Calculations on a 2D form of HfSSe with r2SCAN meta-GGA yield a length of lattice vector a of 3.702 angstrom, a unit-cell parameter b of 6.403 angstrom, a mean NN distance of 2.583 angstrom, a thickness d from the bottommost to the topmost atom of 3.187 angstrom, a d_min(Se–first shell) of 2.663 angstrom and a maximum distance from Se to its first-shell neighbors of 2.669 angstrom. Calculations on HfZr₂N₃ (P2/m, no. 10) (ε_biax = +0.75% in the (001) plane) with r2SCAN meta-GGA yield an atomic volume of 12 Å³ per atom. With GGA-PBEsol, we obtain for Mn₂VNbO₆ (R3, no. 146) (remark: not the ground state) a calculated density of 5.385 g cm⁻³, a mean NN distance of 1.988 angstrom, a length of lattice vector a of 5.214 angstrom, a unit-cell parameter c of 13.74 angstrom and an average nearest-neighbor distance at the 6-coordinate V site of 1.991 angstrom. Calculations on BeGa₂O₄ (P2₁/m, no. 11) (ε_biax = +2.4% in the (001) plane) with WC yield a calculated band gap of 2.4 eV.